Compound  Space group  Case  Theory  Result  expt.
Y6ScInN8  C2/m  -  optB88-vdW  theoretical minimum direct band gap 0.749 eV  -
C$_{10}$H$_5$Cl$_2$NO$_2$  P$\bar{1}$  -  rVV10  theoretical minimum direct band gap 2.756 eV  -
Cs$_3$GaF$_6$  I4/mmm  -  SCAN  theoretical minimum direct band gap 6.436 eV  -
4H-silicon carbide  P6$_3$mc  +2.4% [1$\bar{1}$00]/[0001] shear strain  GFN1-xTB (tight binding)  theoretical minimum direct band gap 3.105 eV  unstrained SiC (3C, F-43m): smallest direct gap = 6.0 eV (298 K)
sodium orthotantalate  I$\bar{4}$2m  -  HSE06  theoretical minimum direct band gap 5.578 eV  -
In$_2$Se$_3$S$_2$  Cm  -  HSE06  theoretical minimum direct band gap 2.526 eV; G$_{VRH}$ 15.89 GPa; E$_{VRH}$ 37.23 GPa; ν$_{VRH}$ 0.171; longitudinal sound speed in the polycrystalline material 2.921 km/s; isotropic aggregate V$_S$ 1.840 km/s  -
magnesium sulphide  P3m1  -  vdW-DF-cx  theoretical minimum direct band gap 3.434 eV  -
RbTlIn$_2$ICl$_3$  Pm  -  LDA  theoretical minimum direct band gap 1.909 eV  -